When the reaction RuO4 → RuO3* + O* at a full inhibitor layer of hexafluoroacetylacetone (enol) (bound by Hhfac → C5HO2F6* + ½ H2; 2.5 per nm²) on clean ruthenium (0001) surface (10 Pa gas pressure, 1.57 nm² cell) is calculated with transition-state theory on optB88-vdW//r2SCAN+rVV10 (remark: not checked against measurements; from a constrained structure, not a true saddle; its electronic state is in doubt; other bonds change too; the rate leaves out the wait in a deeper state, so may be far too fast; the top may be a constrained point on the way into the layer; with estimated vibrations), the log10 of the net rate per site in s⁻¹, ignoring competing reactions (150 °C) is -2.7, the log10 of the net rate per site in s⁻¹, ignoring competing reactions (250 °C) is -2.1 and the log10 of the net rate per site in s⁻¹, ignoring competing reactions (350 °C) is -1.6.

We ran transition-state theory on r2SCAN+rVV10 on the reaction Ru(dmbd)(CO)3 → Ru(CO)3* + dmbd* (Ru(dmbd)(CO)3 = tricarbonyl(2,3-dimethylbutadiene)ruthenium) at a full inhibitor layer of butylphosphonic acid (bound by BuPO3H2 → PC4H10O3* + ½ H2; 5.6 per nm²), less one molecule per cell, on pristine (100) surface of TiN (10 Pa gas pressure, 1.78 nm² cell) (remark: not checked against measurements; a surface atom is drawn up, over an unknown barrier; from a constrained structure, not a true saddle; its electronic state is in doubt; the final products' energy is unknown; the top may be a constrained point on the way into the layer; with estimated vibrations) and found that its log10 of the net rate per site in s⁻¹, ignoring competing reactions (150 °C) is -92.7, its log10 of the net rate per site in s⁻¹, ignoring competing reactions (250 °C) is -75.5 and its log10 of the net rate per site in s⁻¹, ignoring competing reactions (350 °C) is -63.8.

When the reaction Si-H* + hexyne → Si-(hexyne·H)* (hexyne = 3-hexyne) on Si(100)-(2×1), with one H on each dimer atom (1.18 nm² cell, gas at 10 Pa) is calculated with transition-state theory on HSE06-D3(BJ)//r2SCAN+rVV10 (remark: r2SCAN+rVV10 missed its lab check on sticking probabilities; a higher saddle may lie on the way; an unconfirmed saddle), the log10 of the net rate per site in s⁻¹, ignoring competing reactions (150 °C) is -10.9, the log10 of the net rate per site in s⁻¹, ignoring competing reactions (250 °C) is -8.9, the log10 of the net rate per site in s⁻¹, ignoring competing reactions (350 °C) is -7.6 and the log10 of the net rate per site in s⁻¹, ignoring competing reactions (450 °C) is -6.7.

When the reaction [C4H9S]* + SiH2(NEt2)2 → NEt2* + [C4H9S]SiH2(NEt2) (SiH2(NEt2)2 = bis(diethylamino)silane) at a full inhibitor layer of butanethiol (bound by BuSH → C4H9S* + ½ H2; 5.9 per nm²), less one molecule per cell, on bare Mo(110) (1.54 nm² cell, gas at 10 Pa) is calculated with transition-state theory on optB88-vdW//r2SCAN+rVV10 (remark: not checked against measurements; from a constrained structure, not a true saddle; the final products' energy is unknown; with estimated vibrations), the log10 of the net rate per site in s⁻¹, ignoring competing reactions (150 °C) is -55.0, the log10 of the net rate per site in s⁻¹, ignoring competing reactions (250 °C) is -45.1 and the log10 of the net rate per site in s⁻¹, ignoring competing reactions (350 °C) is -38.4.

When the reaction O-H* + Mo(C6H6)2 → O-Mo(C6H6)(C6H6·H)* at a full inhibitor layer of (dimethylamino)trimethylsilane (bound by SiMe3(NMe2) + H* → SiC3H9* + C2H7N; 2.8 per nm²), less one molecule per cell, on amorphous SiO2 film surface with an areal OH density of 4.1/nm² (10 Pa gas pressure, 1.45 nm² cell) is calculated with transition-state theory on rev-vdW-DF2//r2SCAN+rVV10 (remark: not checked against measurements; a structure isn't fully relaxed; one patch of a glass that a learned potential made; the product can fall back, so it assumes a further step that takes 1 s; the slab has a lower form; with estimated vibrations), the log10 of the net rate per site in s⁻¹, ignoring competing reactions (150 °C) is -18.9, the log10 of the net rate per site in s⁻¹, ignoring competing reactions (250 °C) is -16.5 and the log10 of the net rate per site in s⁻¹, ignoring competing reactions (350 °C) is -16.1.

We ran transition-state theory on optB88-vdW//r2SCAN+rVV10 on the reaction HfCp(NMe2)3 → Hf(C5H5)(NMe2)2* + NMe2* (HfCp(NMe2)3 = (cyclopentadienyl)tris(dimethylamido)hafnium) at a full inhibitor layer of 3-hexyne (bound by hexyne → C6H9* + ½ H2; 2.7 per nm²), less one molecule per cell, on clean copper (111) surface (10 Pa gas pressure, 1.48 nm² cell) (remark: not checked against measurements; an unconfirmed saddle; the inhibitors move aside, over an unknown barrier; the product can fall back, so it assumes a further step that takes 1 s; with estimated vibrations) and found that its log10 of the net rate per site in s⁻¹, ignoring competing reactions (150 °C) is -26.4, its log10 of the net rate per site in s⁻¹, ignoring competing reactions (250 °C) is -24.7 and its log10 of the net rate per site in s⁻¹, ignoring competing reactions (350 °C) is -23.5.

When the reaction Mo(CO)6 → Mo(CO)5* + CO at a full inhibitor layer of hexafluoroacetylacetone (enol) (bound by Hhfac + NH2* → C5HO2F6* + NH3; 1.7 per nm²) on amorphous Si3N4, surface groups: 4.3 NH2/nm² + 4.3 NH/nm² (10 Pa gas pressure, 1.16 nm² cell) is calculated with transition-state theory on ωB97M-V//r2SCAN+rVV10 (remark: not checked against measurements; its edge-sharing tetrahedra may be unusually reactive; one patch of a glass that a learned potential made; the slab has a lower form; with estimated vibrations), the log10 of the net rate per site in s⁻¹, ignoring competing reactions (150 °C) is -19.3, the log10 of the net rate per site in s⁻¹, ignoring competing reactions (250 °C) is -15.7 and the log10 of the net rate per site in s⁻¹, ignoring competing reactions (350 °C) is -13.2.

When the reaction N-H* + MoCl5 → N-MoCl4* + HCl on AlN(0001) with 3/4 ML NH2 and 1/4 ML NH3 on the top-layer Al atoms (10 Pa gas pressure, 1.00 nm² cell) is calculated with transition-state theory on rev-vdW-DF2//r2SCAN+rVV10 (remark: this method missed its lab check on sticking probabilities; a lower path may exist; a proton moves first, over the path's highest saddle; includes a surface proton's move; other bonds change too; the polar slab has an unscreened field), the log10 of the net rate per site in s⁻¹, ignoring competing reactions (150 °C) is -0.3, the log10 of the net rate per site in s⁻¹, ignoring competing reactions (250 °C) is -0.5, the log10 of the net rate per site in s⁻¹, ignoring competing reactions (350 °C) is -0.6 and the log10 of the net rate per site in s⁻¹, ignoring competing reactions (450 °C) is -0.6.

When the reaction [C4H11O3Si]* + Mo(CO)6 → [C4H11O3Si]Mo(CO)5* + CO at a full inhibitor layer of butyltrihydroxysilane (bound by Si(nBu)(OH)3 + OH* → SiC4H11O3* + H2O; 3.6 per nm²), less one molecule per cell, on amorphous Al2O3 film surface with an areal OH density of 7.2/nm² (10 Pa gas pressure, 1.11 nm² cell) is calculated with transition-state theory on ωB97M-V//r2SCAN+rVV10 (remark: not checked against measurements; one patch of a glass that a learned potential made; the reference layer relaxed to a lower form; the slab has a lower form; with estimated vibrations), the log10 of the net rate per site in s⁻¹, ignoring competing reactions (150 °C) is -6.7, the log10 of the net rate per site in s⁻¹, ignoring competing reactions (250 °C) is -5.4 and the log10 of the net rate per site in s⁻¹, ignoring competing reactions (350 °C) is -4.5.

We ran transition-state theory on optB88-vdW//r2SCAN+rVV10 on the reaction Mo(CO)5* + H2 → Mo(CO)4(H2)* + CO on amorphous TiO2 substrate (OH coverage 4.1 nm⁻²) on which Mo(CO)6 has reacted to give surface-bound Mo(CO)5 and free CO (10 Pa gas pressure, 1.46 nm² cell) (remark: not checked against measurements; one patch of a glass that a learned potential made; the ligand could probably leave far faster unaided) and found that its log10 of the net rate per site in s⁻¹, ignoring competing reactions (150 °C) is -6.9, its log10 of the net rate per site in s⁻¹, ignoring competing reactions (250 °C) is -4.3, its log10 of the net rate per site in s⁻¹, ignoring competing reactions (350 °C) is -2.6 and its log10 of the net rate per site in s⁻¹, ignoring competing reactions (450 °C) is -1.4.

When the reaction OH* + BuSH → SBu* + H2O (BuSH = butanethiol) on hydroxylated rutile SnO2(110), with 4.7 terminal OH and 4.7 bridging OH per nm² (10 Pa gas pressure, 1.29 nm² cell) is calculated with transition-state theory on optB88-vdW//r2SCAN+rVV10 (remark: r2SCAN+rVV10 missed its lab check on sticking probabilities; sensitive to the slab's thickness), the log10 of the net rate per site in s⁻¹, ignoring competing reactions (150 °C) is -7.0, the log10 of the net rate per site in s⁻¹, ignoring competing reactions (250 °C) is -6.0, the log10 of the net rate per site in s⁻¹, ignoring competing reactions (350 °C) is -5.3 and the log10 of the net rate per site in s⁻¹, ignoring competing reactions (450 °C) is -4.7.

We ran transition-state theory on rev-vdW-DF2//r2SCAN+rVV10 on the reaction F* + BuSH → SBu* + HF (BuSH = butanethiol) on fluorine-functionalized amorphous HfO2 at a coverage of 6.7 F/nm² (10 Pa gas pressure, 1.19 nm² cell) (remark: this method missed its lab check on sticking probabilities; includes a rearrangement of the surface; one patch of a glass that a learned potential made; other bonds change too; the slab has a lower form) and found that its log10 of the net rate per site in s⁻¹, ignoring competing reactions (150 °C) is -7.7, its log10 of the net rate per site in s⁻¹, ignoring competing reactions (250 °C) is -6.0, its log10 of the net rate per site in s⁻¹, ignoring competing reactions (350 °C) is -5.0 and its log10 of the net rate per site in s⁻¹, ignoring competing reactions (450 °C) is -4.3.

When the reaction SiH3Me → SiH2Me* + H* (opening one of the surface's Si-Ge bonds; SiH3Me = methylsilane) on Si0.5Ge0.5(100)-(2×1), with one H on each dimer atom (1.22 nm² cell, gas at 10 Pa) is calculated with transition-state theory on rev-vdW-DF2//r2SCAN+rVV10 (remark: this method missed its lab check on sticking probabilities; one random arrangement of the alloy; with estimated vibrations), the log10 of the net rate per site in s⁻¹, ignoring competing reactions (150 °C) is -17.1, the log10 of the net rate per site in s⁻¹, ignoring competing reactions (250 °C) is -13.4, the log10 of the net rate per site in s⁻¹, ignoring competing reactions (350 °C) is -10.9 and the log10 of the net rate per site in s⁻¹, ignoring competing reactions (450 °C) is -9.5.

When the reaction Mo(MeCp)(CO)2(NO) → O* + C8H7MoNO2* (Mo(MeCp)(CO)2(NO) = dicarbonyl(methylcyclopentadienyl)(nitrosyl)molybdenum) at a full inhibitor layer of (dimethylamino)trimethylsilane (bound by SiMe3(NMe2) → SiC5H14N* + ½ H2; 2.0 per nm²), less one molecule per cell, on bare W(110) (1.48 nm² cell, gas at 10 Pa) is calculated with transition-state theory on r2SCAN+rVV10 (remark: not checked against measurements; an upper limit; with estimated vibrations), the log10 of the net rate per site in s⁻¹, ignoring competing reactions (150 °C) is 4.2, the log10 of the net rate per site in s⁻¹, ignoring competing reactions (250 °C) is 4.2 and the log10 of the net rate per site in s⁻¹, ignoring competing reactions (350 °C) is 4.1.

When the reaction O-H* + MoO2(acac)2 → O-MoO2(acac)* + Hacac (MoO2(acac)2 = bis(acetylacetonato)dioxomolybdenum) on amorphous MoO3 with 4.1 OH per nm² (a model of molybdenum's native oxide) (1.46 nm² cell, gas at 10 Pa) is calculated with transition-state theory on HSE06-D3(BJ)//r2SCAN+rVV10 (remark: r2SCAN+rVV10 missed its lab check on sticking probabilities; a structure isn't fully relaxed; from a constrained structure, not a true saddle; one patch of a glass that a learned potential made; with estimated vibrations), the log10 of the net rate per site in s⁻¹, ignoring competing reactions (150 °C) is -7.4, the log10 of the net rate per site in s⁻¹, ignoring competing reactions (250 °C) is -4.0, the log10 of the net rate per site in s⁻¹, ignoring competing reactions (350 °C) is -3.6 and the log10 of the net rate per site in s⁻¹, ignoring competing reactions (450 °C) is -3.6.

We ran transition-state theory on HSE06-D3(BJ)//r2SCAN+rVV10 on the reaction O-[C3H9Si]* + MoCl5 → O-MoCl4* + [C3H9Si]Cl at a full inhibitor layer of (dimethylamino)trimethylsilane (bound by SiMe3(NMe2) + H* → SiC3H9* + C2H7N; 2.8 per nm²), less one molecule per cell, on model native oxide of Cu: Cu2O(100), bridging OH coverage 5.6 per nm² (10 Pa gas pressure, 1.43 nm² cell) (remark: not checked against measurements; an unconfirmed saddle; its electronic state is in doubt; other bonds change too; with estimated vibrations) and found that its log10 of the net rate per site in s⁻¹, ignoring competing reactions (250 °C) is -10.3, its log10 of the net rate per site in s⁻¹, ignoring competing reactions (400 °C) is -5.1 and its log10 of the net rate per site in s⁻¹, ignoring competing reactions (550 °C) is -1.9.

When the reaction [C2H5O]* + MoCl5 → Cl* + [C2H5O]MoCl4 at a full inhibitor layer of ethanol (bound by EtOH + OH* → C2H5O* + H2O; 4.7 per nm²), less one molecule per cell, on amorphous Ta2O5 film surface with an areal OH density of 4.7/nm² (10 Pa gas pressure, 1.27 nm² cell) is calculated with transition-state theory on optB88-vdW//r2SCAN+rVV10 (remark: not checked against measurements; from a constrained structure, not a true saddle; in the adsorbed product the ligand only bridges to the surface; one patch of a glass that a learned potential made; the separated products may be too high; the slab has a lower form; the top may be a constrained point on the way into the layer; with estimated vibrations), the log10 of the net rate per site in s⁻¹, ignoring competing reactions (250 °C) is 2.5, the log10 of the net rate per site in s⁻¹, ignoring competing reactions (400 °C) is 1.8 and the log10 of the net rate per site in s⁻¹, ignoring competing reactions (550 °C) is 1.4.

We ran transition-state theory on optB88-vdW//r2SCAN+rVV10 on the reaction N-H* + RuO4 → N-RuO3(OH)* on a-Si2N2O (NH2: 1.7 nm⁻², OH: 3.4 nm⁻², NH: 3.4 nm⁻²) (10 Pa gas pressure, 1.18 nm² cell) (remark: r2SCAN+rVV10 missed its lab check on sticking probabilities; an electron probably moves on adsorption; its edge-sharing tetrahedra may be unusually reactive; one patch of a glass that a learned potential made; the product can fall back, so it assumes a further step that takes 1 s; the slab has a lower form; with estimated vibrations) and found that its log10 of the net rate per site in s⁻¹, ignoring competing reactions (150 °C) is -17.3, its log10 of the net rate per site in s⁻¹, ignoring competing reactions (250 °C) is -16.5, its log10 of the net rate per site in s⁻¹, ignoring competing reactions (350 °C) is -15.9 and its log10 of the net rate per site in s⁻¹, ignoring competing reactions (450 °C) is -15.5.

We ran transition-state theory on rev-vdW-DF2//r2SCAN+rVV10 on the reaction [C6H6N]* + MoCl5 → Cl* + [C6H6N]MoCl4 at a full inhibitor layer of aniline (bound by aniline → C6H6N* + H*; 4.5 per nm²) on bare C54-TiSi2(001) (1.57 nm² cell, gas at 10 Pa) (remark: not checked against measurements; from a constrained structure, not a true saddle; the adsorbed precursor is ionized, so this holds only at about one per cell; the slab has a lower form; with estimated vibrations) and found that its log10 of the net rate per site in s⁻¹, ignoring competing reactions (250 °C) is -13.9, its log10 of the net rate per site in s⁻¹, ignoring competing reactions (400 °C) is -10.9 and its log10 of the net rate per site in s⁻¹, ignoring competing reactions (550 °C) is -9.0.